First-principles data

| Crystal | Symmetry | Functional | Result |
|---|---|---|---|
| Al2Co4La3 | #12 | r²SCAN | La 5d partial density of states at the Fermi level per eV per La atom 0.69; La 4f partial density of states at the Fermi level per eV per La atom 0.067; Co 3d partial density of states at the Fermi level per eV per Co atom 0.54; Al 3p partial density of states at the Fermi level per eV per Al atom 0.35 |
| LaCo2Al2B | P4/mmm | r²SCAN | La 5d partial density of states at the Fermi level per eV per La atom 0.73; La 4f partial density of states at the Fermi level per eV per La atom 0.054; Co 3d partial density of states at the Fermi level per eV per Co atom 0.43; Al 3p partial density of states at the Fermi level per eV per Al atom 0.27; B 2p partial density of states at the Fermi level per eV per B atom 0.11 |